Simulation summary

- hydroxylated (101) surface of α-cristobalite SiO2 with 4.9 single silanol groups nm⁻², etch step (*O)3Si(OH) + HF(g) + HF(g) → (*O)3SiF + HF(g) + H2O(g) (HF replacing OH, with a second HF as the proton's relay), 1.63 nm² cell: transition-state theory on ωB97M-V//r2SCAN+rVV10 (remark: r2SCAN+rVV10 missed its lab check on barriers) log10 of the rate constant of crossing the barrier in s⁻¹ (from the adsorbed state, 25 °C) -4.8, log10 of the rate constant of crossing the barrier in s⁻¹ (from the adsorbed state, 250 °C) 2.2, log10 of the rate constant of crossing the barrier in s⁻¹ (from the adsorbed state, 600 °C) 5.9
- hydroxylated α-Al2O3(0001), with 15.3 bridging OH per nm², reaction O-H* + Sn(tBu)(NMe2)3 → O-Sn(tBu)(NMe2)2* + HNMe2 (first ligand exchange), 1.37 nm² cell: transition-state theory on r2SCAN+rVV10 (remark: this method missed its lab check on barriers; a lower path may exist) log10 of the rate constant of crossing the barrier in s⁻¹ (from the adsorbed state, 100 °C) 1.0, log10 of the rate constant of crossing the barrier in s⁻¹ (from the adsorbed state, 200 °C) 3.4, log10 of the rate constant of crossing the barrier in s⁻¹ (from the adsorbed state, 300 °C) 4.9, log10 of the rate constant of crossing the barrier in s⁻¹ (from the adsorbed state, 400 °C) 6.0
- clean InAs(110), reaction GaCl3(g) → GaCl2* + Cl* (dissociative adsorption; GaCl2 goes to the As atom and Cl to the In atom) at two bonded surface atoms (bare In and bare As), 1.57 nm² cell: transition-state theory on ωB97M-V//r2SCAN+rVV10 (remark: r2SCAN+rVV10 missed its lab check on barriers) log10 of the rate constant of crossing the barrier in s⁻¹ (from the adsorbed state, 400 °C) 6.9, log10 of the rate constant of crossing the barrier in s⁻¹ (from the adsorbed state, 550 °C) 8.0, log10 of the rate constant of crossing the barrier in s⁻¹ (from the adsorbed state, 700 °C) 8.8
- H-terminated Ge(001)-(2×1) except at the reaction site, reaction F* + H* → HF(g) (recombinative desorption) at the two atoms of one dimer (Ge-F and Ge-H), 2.56 nm² cell: transition-state theory on rev-vdW-DF2//r2SCAN+rVV10 (remark: r2SCAN+rVV10 missed its lab check on barriers) log10 of the rate constant of crossing the barrier in s⁻¹ (300 °C) 0.2, log10 of the rate constant of crossing the barrier in s⁻¹ (400 °C) 2.1, log10 of the rate constant of crossing the barrier in s⁻¹ (500 °C) 3.5
- β-Si3N4(0001) with 6.0 Si-H and 6.0 NH per nm², etch step (*N)2(*NH)SiH + HF(g) + H2O(g) → (*N)(*NH)SiHF + *NH + H2O(g) (HF breaking the Si-N back bond (to *N), with H2O as the proton's relay), 1.50 nm² cell: transition-state theory on HSE06-D3(BJ)//r2SCAN+rVV10 with a CCSD(T) cluster correction (remark: r2SCAN+rVV10 missed its lab check on barriers) log10 of the rate constant of crossing the barrier in s⁻¹ (from the adsorbed state, 25 °C) -5.1, log10 of the rate constant of crossing the barrier in s⁻¹ (from the adsorbed state, 250 °C) 2.4, log10 of the rate constant of crossing the barrier in s⁻¹ (from the adsorbed state, 600 °C) 6.4
- OH-functionalized Si(100)-(2×1) with one OH/H pair on each dimer, identically oriented throughout the row, reaction O-H* + Si2Cl6 → O-Si(SiCl3)Cl2* + HCl (first ligand exchange; SiCl3 = trichlorosilyl), 1.18 nm² cell: transition-state theory on r2SCAN+rVV10 (remark: this method missed its lab check on barriers; a higher saddle may lie on the way; a lower path may exist) log10 of the rate constant of crossing the barrier in s⁻¹ (from the adsorbed state, 300 °C) 7.7, log10 of the rate constant of crossing the barrier in s⁻¹ (from the adsorbed state, 400 °C) 8.3
- OH-terminated β-Ga2O3(010) with 5.8 terminal OH/nm² plus 5.8 bridging OH/nm², reaction O-Sn(tBu)(NMe2)2* + H2O → O-Sn(tBu)(NMe2)(OH)* + HNMe2 (co-reactant's ligand exchange; following O-H* + Sn(tBu)(NMe2)3 → O-Sn(tBu)(NMe2)2* + HNMe2; the grafted Sn is bonded to one O and one OH of the surface), 1.37 nm² cell: transition-state theory on ωB97M-V//r2SCAN+rVV10 (remark: r2SCAN+rVV10 missed its lab check on barriers; a higher saddle may lie on the way; a lower path may exist; the barrier may be largely the molecule's release from another site) log10 of the rate constant of crossing the barrier in s⁻¹ (from the adsorbed state, 300 °C) 4.1, log10 of the rate constant of crossing the barrier in s⁻¹ (from the adsorbed state, 400 °C) 5.5
- otherwise clean silicon (001)-(2×1) surface, reaction F* + H* → HF(g) (recombinative desorption) at facing atoms of two dimer rows (Si-F and Ge-H), 2.36 nm² cell: transition-state theory on HSE06-D3(BJ)//r2SCAN+rVV10 (remark: r2SCAN+rVV10 missed its lab check on barriers; a bare dimer is flat rather than buckled in some state; a spin crossing wasn't calculated; a state with two lone dangling bonds may have a lower, spin-polarized form) log10 of the rate constant of crossing the barrier in s⁻¹ (400 °C) -8.6, log10 of the rate constant of crossing the barrier in s⁻¹ (600 °C) -3.5, log10 of the rate constant of crossing the barrier in s⁻¹ (800 °C) -0.3, log10 of the rate constant of crossing the barrier in s⁻¹ (1000 °C) 1.8
- hydroxylated monoclinic HfO2(001), with 7.6 bridging OH per nm², reaction O-AlMe(OiPr)* + H2O → O-Al(OH)(OiPr)* + CH4 (co-reactant's ligand exchange; following O-H* + AlMe2(OiPr) → O-AlMe(OiPr)* + CH4; the grafted Al is bonded to two O and one OH of the surface), 1.06 nm² cell: transition-state theory on RPBE//r2SCAN+rVV10 (remark: r2SCAN+rVV10 missed its lab check on barriers; the barrier may be largely the molecule's release from another site) log10 of the rate constant of crossing the barrier in s⁻¹ (from the adsorbed state, 400 °C) 5.8
- bare bixbyite In2O3(111), ligand transfer O* + SiF4 → O-SiF3* + F*, which hands F to a top In atom (originally bonded to 5 O), 1.78 nm² cell: transition-state theory on r2SCAN+rVV10 (remark: not checked against measurements; a higher saddle may lie on the way; the ligand ends on another atom; the saddle covers only a later part of the step) log10 of the rate constant of crossing the barrier in s⁻¹ (from the adsorbed state, 150 °C) 7.0, log10 of the rate constant of crossing the barrier in s⁻¹ (from the adsorbed state, 250 °C) 8.2, log10 of the rate constant of crossing the barrier in s⁻¹ (from the adsorbed state, 350 °C) 9.0
- clean (110) surface of GaP, reaction GaCl3(g) → GaCl2* + Cl* (dissociative adsorption; GaCl2 goes to the P atom and Cl to the Ga atom) at two bonded surface atoms (bare Ga and bare P), 1.25 nm² cell: transition-state theory on HSE06-D3(BJ)//r2SCAN+rVV10 (remark: r2SCAN+rVV10 missed its lab check on barriers) log10 of the rate constant of crossing the barrier in s⁻¹ (from the adsorbed state, 400 °C) 7.2, log10 of the rate constant of crossing the barrier in s⁻¹ (from the adsorbed state, 550 °C) 8.3, log10 of the rate constant of crossing the barrier in s⁻¹ (from the adsorbed state, 700 °C) 9.0
- otherwise H-terminated AlN(0001), reaction Ga(C2H5)3(g) + NH2* → NH(Ga(C2H5)2)* + C2H6(g) (exchange with a surface group; the two bonds swap partners) at a surface Al atom, H on three top atoms in four, a neighbouring Al bears H, 1.00 nm² cell: transition-state theory on RPBE//r2SCAN+rVV10 (remark: not checked against measurements; a higher saddle may lie on the way; a lower path may exist; the saddle covers only a later part of the step; the saddle may be that of another motion; the surface rearranged as it relaxed) log10 of the rate constant of crossing the barrier in s⁻¹ (from an intermediate, 1100 °C) 9.2, log10 of the rate constant of crossing the barrier in s⁻¹ (from an intermediate, 1350 °C) 9.9, log10 of the rate constant of crossing the barrier in s⁻¹ (from an intermediate, 1600 °C) 10.3
- 4H-SiC(0001) with one H adatom on each top-layer Si, reaction Si-H* + AlMe3 → Si-AlMe2* + CH4 (ligand exchange on a hydrogen-ended surface), 0.98 nm² cell: transition-state theory on r2SCAN+rVV10 (remark: not checked against measurements; on the hexagonally stacked one of this polytype's two terraces) log10 of the rate constant of crossing the barrier in s⁻¹ (from the adsorbed state, 300 °C) -2.1, log10 of the rate constant of crossing the barrier in s⁻¹ (from the adsorbed state, 400 °C) -0.1
- (111)A-oriented InP with a clean 2×2 surface, reaction PH2C(CH3)3(g) → PHC(CH3)3* + H* (dissociative adsorption; PHC(CH3)3 goes to the In atom and H to the P atom) at two bonded surface atoms (bare In and bare P), 1.80 nm² cell: transition-state theory on ωB97M-V//r2SCAN+rVV10 (remark: r2SCAN+rVV10 missed its lab check on barriers) log10 of the rate constant of crossing the barrier in s⁻¹ (from the adsorbed state, 400 °C) 2.7, log10 of the rate constant of crossing the barrier in s⁻¹ (from the adsorbed state, 550 °C) 4.5, log10 of the rate constant of crossing the barrier in s⁻¹ (from the adsorbed state, 700 °C) 5.8
- (-111) surface of monoclinic ZrO2, hydroxylated with 4.5 bridging OH per nm², reaction O-H* + Zr(MeCp)2Me(OMe) → O-Zr(MeCp)2Me* + MeOH (first ligand exchange), 1.33 nm² cell: transition-state theory on rev-vdW-DF2//r2SCAN+rVV10 (remark: r2SCAN+rVV10 missed its lab check on barriers; a higher saddle may lie on the way; the products lie above the transition state) log10 of the rate constant of crossing the barrier in s⁻¹ (from the adsorbed state, 100 °C) 6.2, log10 of the rate constant of crossing the barrier in s⁻¹ (from the adsorbed state, 200 °C) 7.7, log10 of the rate constant of crossing the barrier in s⁻¹ (from the adsorbed state, 300 °C) 8.7, log10 of the rate constant of crossing the barrier in s⁻¹ (from the adsorbed state, 400 °C) 9.4
- otherwise H-covered diamond(001)-2×1, reaction NH2* → NH* + H* (decomposition of an adsorbed fragment; the group's H moves to a surface C atom that is bonded to its site) at the two atoms of one dimer (C-NH2 and bare C), 1.01 nm² cell: transition-state theory on rev-vdW-DF2//r2SCAN+rVV10 (remark: r2SCAN+rVV10 missed its lab check on barriers) log10 of the rate constant of crossing the barrier in s⁻¹ (from the start of the path, 700 °C) 6.5, log10 of the rate constant of crossing the barrier in s⁻¹ (from the start of the path, 900 °C) 7.6, log10 of the rate constant of crossing the barrier in s⁻¹ (from the start of the path, 1100 °C) 8.4
- TiN(111) capped by a complete NH layer occupying the next N layer's sites, reaction N-Ti(NEtMe)3* + NH3 → N-Ti(NH2)(NEtMe)2* + HNEtMe (co-reactant's ligand exchange; following N-H* + Ti(NEtMe)4 → N-Ti(NEtMe)3* + HNEtMe; the grafted Ti is bonded to one N of the surface), 0.93 nm² cell: transition-state theory on r2SCAN+rVV10 (remark: this method missed its lab check on barriers; a lower path may exist) log10 of the rate constant of crossing the barrier in s⁻¹ (from the adsorbed state, 300 °C) -4.2, log10 of the rate constant of crossing the barrier in s⁻¹ (from the adsorbed state, 400 °C) -1.9